Calculated properties

* silanol-terminated SiO2 (α-cristobalite, (101) face) with 4.9 single ≡Si–OH sites per nm², C atom (in C2H8NSi; bonded to 3 H and N; one of 2 alike) of the adsorbed product of the step O-SiH(NMe2)2* → O-SiH2(NMe2)* + MeN=CH2 (earlier: SiH(NMe2)3 binds at O-H and loses NMe2 as HNMe2), adsorption density 0.61 nm⁻²: PBEsol ΔSCF on r2SCAN+rVV10 geometries (remark: not checked against measurements; the product may have lower forms) C 1s BE shift relative to C coordinated to 3 H and one N in tris(dimethylamino)silane (TDMAS) vapor 0.23 eV
* hydroxylated α-Al2O3(0001) surface with 15.3 bridging OH groups per nm², C atom (in C4H10Ga; bonded to 2 H, C and Ga; one of 2 alike) of the adsorbed product of the step O-H* + GaEt3 → O-GaEt2* + C2H6, adsorption density 0.73 nm⁻²: PBEsol ΔSCF on r2SCAN+rVV10 geometries (remark: not checked against measurements; the product may have lower forms) CLS of C 1s relative to C bonded to 2 H, C and Ga in triethylgallium vapour -1.34 eV
* clean (001)-oriented monoclinic HfO2 surface, C atom (bonded to H and 2 C; one of 3 alike) of intact adsorbed pyridine, adsorption density 0.95 nm⁻²: r2SCAN ΔSCF on r2SCAN+rVV10 geometries (remark: not checked against measurements; the surface is metastable, as it has a lower form; a bond of the surface opens) C 1s XPS binding-energy shift relative to C bonded to H and 2 C in pyridine vapour, averaged over 3 such atoms 0.34 eV, initial-state part of the C 1s shift (relative to C bonded to H and 2 C in gaseous pyridine, a mean over 3 such atoms) 1.46 eV, final-state (screening) part of the C 1s shift (relative to C bonded to H and 2 C in gaseous pyridine, a mean over 3 such atoms) -1.12 eV
* bare β-Si3N4(0001), C atom (in C2H5; bonded to 2 H and C, and to Si of the surface) of reacted C2H6 (split into C2H5 (on Si) and H (on N)), coverage 0.67 per nm²: PBEsol ΔSCF on r2SCAN+rVV10 geometries (remark: not checked against measurements; the surface is metastable, as it has a lower form; other products may be lower) chemical shift ΔE_b of the carbon 1s binding energy relative to carbon bonded to 3 hydrogen atoms and to carbon in C2H6 vapour -1.49 eV
* SiO2/4H-SiC (polar faces), C atom (bonded to 1 B at 1.66 Å and 3 Si at 1.88 to 1.98 Å; bonded to the added B; 1.3 Å into the 4H-SiC from the interface at the Si face (0001) of 4H-SiC) at a Si dangling bond (backed by three C) with B in place of the Si (charge 0; 1.2 Å into the 4H-SiC from the interface at the Si face (0001) of 4H-SiC) in a stack: HSE06 ΔSCF (remark: atoms' shifts narrowly missed their lab check; one small model of the interface) C 1s binding energy shift with respect to the average in the interior of defect-free 4H-SiC 0.42 eV
* clean Ru(0001), C atom (in C2H6N; bonded to 3 H and N; one of 4 alike) of the adsorbed product of the step Ti(NMe2)3* → Ti(NMe2)2* + NMe2* (earlier: Ti(NMe2)4 dissociates at its bond to NMe2), adsorption density 0.99 nm⁻²: RPBE ΔSCF on r2SCAN+rVV10 geometries (remark: not checked against measurements; the product may have lower forms) core-level C 1s binding-energy shift (relative to C bonded to 3 H and N in gaseous Ti(NMe2)4, a mean over 8 such atoms, after adding the adsorbate-free surface's work function) -0.55 eV
* bare Si(100), with buckled dimers (p(2×2)), C atom (bonded to 2 H, N and C) of intact adsorbed EtNH2, coverage 0.85 per nm²: HSE06 ΔSCF on r2SCAN+rVV10 geometries (remark: not checked against measurements) core-level C 1s binding-energy shift (relative to C bonded to 2 H, N and C in gaseous EtNH2) 0.18 eV
* bare Cu(111), C atom (bonded to H and 2 C; one of 4 alike) of intact adsorbed benzotriazole, coverage 1.14 per nm²: r2SCAN ΔSCF on r2SCAN+rVV10 geometries (remark: not checked against measurements) core-level C 1s binding-energy shift (relative to C bonded to H and 2 C in gaseous benzotriazole, a mean over 4 such atoms, after adding the adsorbate-free surface's work function) -1.25 eV, initial-state part of the C 1s shift (relative to C bonded to H and 2 C in gaseous benzotriazole, a mean over 4 such atoms, after adding the adsorbate-free surface's work function) 1.51 eV, final-state (screening) part of the C 1s shift (relative to C bonded to H and 2 C in gaseous benzotriazole, a mean over 4 such atoms, after adding the adsorbate-free surface's work function) -2.76 eV